Simulation summary

compound	method	remark	result	expt.
AlₓGa₁₋ₓP (x = 0.0625)/AlAs₁₋ₓPₓ (x = 0.875) heterojunction, pseudomorphic on AlAs₀.₁₂₅P₀.₈₇₅(001)	HSE06 + spin-orbit coupling	-	CBM of AlAs₀.₁₂₅P₀.₈₇₅ relative to Al₀.₀₆₂₅Ga₀.₉₃₇₅P -0.439 eV; VBM of Al₀.₀₆₂₅Ga₀.₉₃₇₅P relative to AlAs₀.₁₂₅P₀.₈₇₅ 0.516 eV; calculated band gap Eg of Al₀.₀₆₂₅Ga₀.₉₃₇₅P 2.091 eV; calculated band gap Eg of AlAs₀.₁₂₅P₀.₈₇₅ 2.169 eV	-
GaAs₁₋ₓPₓ (x = 0.375)/Si₁₋ₓGeₓ (x = 0.90625) heterojunction, pseudomorphic on Ge(110)	HSE06 + spin-orbit coupling	this method failed a lab check: barrier for electrons	CBM of Si₀.₀₉₃₇₅Ge₀.₉₀₆₂₅ relative to GaAs₀.₆₂₅P₀.₃₇₅ -0.154 eV	-
β-Al₀.₂₅In₀.₂₅Ga₁.₅O₃/β-(AlₓGa₁₋ₓ)₂O₃ (x = 0.625) heterojunction, pseudomorphic on β-Al₀.₂₅Ga₁.₇₅O₃(001)	a dielectric-dependent hybrid + spin-orbit coupling	-	CBM of β-Al₁.₂₅Ga₀.₇₅O₃ relative to β-Al₀.₂₅In₀.₂₅Ga₁.₅O₃ 1.090 eV; calculated band gap Eg of β-Al₀.₂₅In₀.₂₅Ga₁.₅O₃ 5.082 eV; calculated band gap Eg of β-Al₁.₂₅Ga₀.₇₅O₃ 6.407 eV	-
InₓGa₁₋ₓP (x = 0.5)/gallium arsenide heterojunction, pseudomorphic on GaAs₀.₇₅P₀.₂₅(110)	HSE06 + spin-orbit coupling	-	CBM of GaAs relative to In₀.₅Ga₀.₅P -0.140 eV; VBM of In₀.₅Ga₀.₅P relative to GaAs -0.466 eV; calculated band gap Eg of In₀.₅Ga₀.₅P 1.984 eV; calculated band gap Eg of GaAs 1.378 eV	the interface of GaAs with Ga0.5In0.5P: valence band offset 0.3 eV (GaAs's edge is the higher); the interface of GaAs with In0.5Ga0.5P: conduction band offset 0.12 eV (In0.5Ga0.5P's edge is the higher)